Computed values

RbK₄Ag₃F₁₂ [Im3̄]; r²SCAN; magnetization M: 0.10 μB per atom
sodium uranium tin chloride Na$_{2}$USnCl$_{8}$ [P2/m, No. 10]; r²SCAN+U; magnetization M: 0.17 μB per atom
NaCuRhF6 [P42nm]; r²SCAN; magnetization M: 0.00 μB per atom
Rb4VBr6 [R-3c]; r²SCAN+U+rVV10; magnetization M: 0.27 μB per atom
rubidium cerium thorium selenide Rb$_{3}$Ce$_{3}$ThSe$_{8}$ [R$\bar{3}$m, No. 166]; r²SCAN+rVV10; magnetization M: 0.07 μB per atom
rubidium cerium uranium telluride Rb$_{4}$CeU$_{3}$Te$_{8}$ [R$\bar{3}$m, No. 166]; r²SCAN+rVV10; magnetization M: 0.62 μB per atom
zinc molybdenum oxide ZnMo$_{2}$O$_{4}$ [P$\bar{1}$, No. 2]; r²SCAN+U; magnetization M: 0.00 μB per atom
GdMnGe [Pnma]; r²SCAN; magnetization M: 0.00 μB per atom